PBEsol predicts that Sc2Te2Se (Cc, #9) (+4.5% [010]/[001] shear strain) (remark: without LO-TO splitting) has a maximum zone-center phonon frequency (no LO-TO splitting) of 277 cm-1.

HSE06 gives NbW (Fd-3m, #227) (remark: without LO-TO splitting) a maximum zone-center phonon frequency (no LO-TO splitting) of 258 cm-1.